Computed values

Crystal	Space group	Theory	Average electron effective mass [mₑ]
Rb3CoRh2Se6	#12	r2SCAN	0.41
ordered Sr2NBr0.5Cl0.5	#166	r2SCAN	0.56
C16H10AgClN4O6	#2	r2SCAN+rVV10	15.00
MgPu2Br6	#12	r2SCAN+rVV10	7.80
LiZn2Mn3O8	C2/m	r2SCAN+U	0.69
BaPdSeO6	#149	r2SCAN	2.00
K2HoScS4	#10	r2SCAN	0.78
Y2I3	#12	r2SCAN+rVV10	1.20
TlHg2PuBr8	P-1	r2SCAN+rVV10	32.00
Tl3UGe2Te6	C2/m	r2SCAN+rVV10	2.20
C14H13N3	#2	r2SCAN+rVV10	7.00
TiSn2V3(PO4)6	#1	r2SCAN+U	21.00
CaGd2O4	Fd-3m	r2SCAN	0.81
sodium hexachlorotitanate(III)	#14	r2SCAN+U	7.80
PaSbH2	#166	r2SCAN	1.80
C34H20CaO8	#2	r2SCAN+rVV10	11.00
CaTa2O(P4O13)(P2O7)	#12	r2SCAN	1.60
FrAsCl6	#15	r2SCAN+rVV10	1.90
Sr3MgPtO6	#167	r2SCAN	8.00
ordered BeSn0.5Si0.5P2	#82	r2SCAN	0.38
Cs2CeAsS3Cl2	Pnma	r2SCAN+rVV10	29.00
Rb2ThCl4F2	#12	r2SCAN+rVV10	12.00
C6H4N4O3Zn	#14	r2SCAN+rVV10	6.80
KNaTeO3·3H2O	P31c	r2SCAN	1.50